{"compound": "davemaoite (CaO3Si)", "space_group": "#221", "system": "Co-on-Ca substitution, 1 of 7 replaced", "method": "DFT (r2SCAN)", "remark": "doubtful: the cell's symmetry or starting geometry may have kept it from a lower structure", "substitution energy [eV]": 6.74}
{"compound": "Ca2AgAl7", "space_group": "P-4m2", "system": "Li substituting for Ag, 1 in 4", "method": "hybrid DFT (HSE06)", "substitution energy [eV]": 0.23}
{"compound": "Hf3Si", "space_group": "#223", "system": "Sc-on-Hf substitution, 1 of 24 replaced", "method": "BEEF-vdW", "remark": "doubtful: it includes the strain energy of another functional's geometry", "substitution energy [eV]": -0.07}
{"compound": "tetragonal scheelite BiVO4", "space_group": "I41/a", "system": "Ni substituting for V, 1 in 4", "method": "DFT-PBEsol", "substitution energy [eV]": 8.57}
{"compound": "Au3La3Sb4", "space_group": "#220", "system": "Bi-on-Sb substitution, 1 of 16 replaced", "method": "r2SCAN+D4+SOC", "remark": "doubtful: it includes the strain energy of another functional's geometry", "substitution energy [eV]": 0.45}
{"compound": "Al3PAs2", "space_group": "P63mc", "system": "Se substituting for As (site 1 of 2), 1 in 16", "method": "DFT (LDA)", "remark": "doubtful: it includes the strain energy of another functional's geometry", "substitution energy [eV]": 0.37}
{"compound": "PtSi2", "space_group": "#58", "system": "Ga-on-Si substitution, 1 of 16 replaced", "method": "DFT (r2SCAN)", "substitution energy [eV]": 0.15}
{"compound": "Pt2Si", "space_group": "#157", "system": "Al-on-Pt substitution (11-fold site), 1 of 18 replaced", "method": "DFT (r2SCAN)", "remark": "doubtful: the cell's symmetry or starting geometry may have kept it from a lower structure", "substitution energy [eV]": 0.15}
{"compound": "Co7Nb2RuTa2", "space_group": "#12", "system": "Pt-on-Co substitution (site 3 of 4), 1 of 21 replaced", "method": "DFT-PBEsol", "substitution energy [eV]": -0.35}
{"compound": "BBaIr2P", "space_group": "#107", "system": "C-on-B substitution, 1 of 5 replaced", "method": "DFT (r2SCAN)", "substitution energy [eV]": 1.87}
{"compound": "InNTi2", "space_group": "#194", "system": "Cd-on-In substitution, 1 of 8 replaced", "method": "DFT-PBEsol", "substitution energy [eV]": 0.20}
{"compound": "AgBr6Ca2Na", "space_group": "#146", "system": "In-on-Ca substitution (site 1 of 2), 1 of 6 replaced", "method": "GAM", "remark": "doubtful: it includes the strain energy of another functional's geometry", "substitution energy [eV]": 3.94}
{"compound": "trirutile O6Ta2V", "system": "Ge-on-O substitution (site 1 of 2), 1 of 24 replaced", "method": "DFT (r2SCAN)", "remark": "not the ground state", "substitution energy [eV]": 9.39}
{"compound": "CoIn8Y2", "space_group": "#65", "system": "Hf-on-Y substitution, 1 of 6 replaced", "method": "DFT (r2SCAN)", "substitution energy [eV]": 1.62}
{"compound": "Hf2S3Se3Sn", "space_group": "#156", "system": "Pb-on-Sn substitution, 1 of 4 replaced", "method": "r2SCAN+D3(BJ)", "substitution energy [eV]": 1.28}
{"compound": "AlB2-type VB2", "space_group": "P6/mmm", "system": "Cl substituting for B, 1 in 16", "method": "DFT-PBEsol", "substitution energy [eV]": 8.55}
{"compound": "Ba4Bi3KO", "space_group": "#69", "system": "Y-on-Ba substitution, 1 of 16 replaced", "method": "SG4", "remark": "doubtful: it includes the strain energy of another functional's geometry", "substitution energy [eV]": 0.31}
{"compound": "BaPSb2", "space_group": "#12", "system": "Rb-on-Ba substitution, 1 of 8 replaced", "method": "DFT-PBEsol", "substitution energy [eV]": 1.75}
{"compound": "In2N8Sc3Y3", "space_group": "#6", "system": "Pb-on-In substitution (site 1 of 2), 1 of 4 replaced", "method": "DFT (r2SCAN)", "substitution energy [eV]": 2.35}
{"compound": "Sr5Zn6", "space_group": "#12", "system": "Li-on-Zn substitution (site 3 of 3), 1 of 18 replaced", "method": "vdW-DF-cx", "remark": "doubtful: it includes the strain energy of another functional's geometry", "substitution energy [eV]": 0.49}
{"compound": "Mo10PSi5", "space_group": "#97", "system": "As-on-Si substitution (next to 8 Mo and 2 P), 1 of 15 replaced", "method": "DFT (r2SCAN)", "substitution energy [eV]": 1.60}
{"compound": "Ag3MnSe4", "space_group": "#121", "system": "Mo-on-Mn substitution, 1 of 4 replaced", "method": "MACE-MPA-0 (machine-learned potential)", "substitution energy [eV]": -0.02}
{"compound": "vysotskite (PdS)", "system": "Zr-on-Pd substitution (site 3 of 3), 1 of 16 replaced", "method": "DFT (LDA)", "remark": "doubtful: it includes the strain energy of another functional's geometry", "substitution energy [eV]": -2.16}
{"compound": "AlGa2N2P", "space_group": "#156", "system": "Fe-on-Ga substitution (next to 4 N), 1 of 8 replaced", "method": "MACE-MPA-0 (machine-learned potential)", "substitution energy [eV]": 1.75}
{"compound": "Co4Mg3Si4", "space_group": "#217", "system": "Zn-on-Mg substitution, 1 of 12 replaced", "method": "DFT-PBEsol", "substitution energy [eV]": 0.76}
{"compound": "InAl3N2P2", "space_group": "Pm", "system": "Sn substituting for In, 1 in 4", "method": "hybrid DFT (HSE06)", "remark": "doubtful: it includes the strain energy of another functional's geometry", "substitution energy [eV]": 1.35}
{"compound": "Al2Ru", "space_group": "#70", "system": "Au-on-Al substitution, 1 of 16 replaced", "method": "SevenNet-0 (machine-learned potential)", "substitution energy [eV]": 0.64}
{"compound": "2H-WS2", "space_group": "P63/mmc", "system": "Ru substituting for W, 1 in 8", "method": "HSE06+D3(BJ)", "remark": "doubtful: it includes the strain energy of another functional's geometry", "substitution energy [eV]": 3.13}
{"compound": "CaWO4", "space_group": "C2/c", "system": "Re substituting for W, 1 in 4", "method": "r2SCAN+rVV10", "substitution energy [eV]": 3.14}
{"compound": "MgNi6Ti5", "space_group": "#12", "system": "Ag-on-Ti substitution (site 2 of 3), 1 of 10 replaced", "method": "mBEEF", "remark": "doubtful: it includes the strain energy of another functional's geometry", "substitution energy [eV]": 0.46}
{"compound": "BNi2", "space_group": "#140", "system": "Ta-on-Ni substitution, 1 of 16 replaced", "method": "PET-OMat-S (machine-learned potential)", "substitution energy [eV]": 0.31}
{"compound": "IrSiTa", "space_group": "#62", "system": "Sb-on-Si substitution, 1 of 8 replaced", "method": "DFT-PBEsol", "substitution energy [eV]": 2.91}